crystal; system; theory; remark; Fermi level above the amorphous La2O3 VBM at which charge states +5 and +4 have equal formation energy [eV]; Fermi level above the amorphous La2O3 VBM at which charge states +3 and +2 have equal formation energy [eV]
O-deficient site (V_O) with added S close to the a-La2O3/a-SiO2 interface; a-La2O3 side of interface 1, d = 1.8 Å; TASK; "one site in one model; a metastable level in HSE06; the glass itself may hold the carrier; the defect moves or rebonds away from this site; includes a wider rearrangement of the stack; an unsure charge correction; its depth differs with its charge; the same calculation in HSE06 missed its lab check"; 0.73; 0.05